Q: What does PBEsol on r2SCAN geometries give for Li migration by the vacancy mechanism in NiAl [Pm-3m] (on Al's site, paired with a vacancy of Al) (remark: the same calculation in r2SCAN missed its lab check; an upper bound)?
A: The activation energy of diffusion at a fixed vacancy concentration is 2.08 eV.

Task: estimate the HSE06-D3//r2SCAN+rVV10 result for CH4 on fluorinated monoclinic HfO2(-111) with 18.3 F/nm² (coverage 0.76 per nm², intact) (remark: not checked against measurements; the surface is metastable, as it has a lower form).
Answer: electronic adsorption energy ΔE_ads, exothermic negative -0.20 eV

Task: estimate the HSE06 result for an AsGaIn≡As• centre near the interface of Al2O3 on As-terminated In0.5Ga0.5As(001) (1.3 Å into the In0.5Ga0.5As from interface 1, the upper As-terminated (001) face of In0.5Ga0.5As against Al2O3, total charge 0, reaction: As-H + HF → As-F + H2) (remark: one path at one site in one model; an end point may not be fully relaxed; the path dips below its start; not checked against measurements).
Answer: ΔE = E_final − E_initial 0.31 eV

Task: estimate the r2SCAN + spin-orbit coupling result for tetragonal Na2PdH2 [I4/mmm] (r2SCAN structure).
Answer: resistivity–mean free path product for transport along a, constant-λ approximation 56.5 ×10⁻¹⁶ Ω m², c-axis ρ₀λ figure of merit in the constant-mean-free-path approximation 655 ×10⁻¹⁶ Ω m² and resistivity times electron mean free path (same λ for all states, from the directional mean of the conductivity) 81.2 ×10⁻¹⁶ Ω m²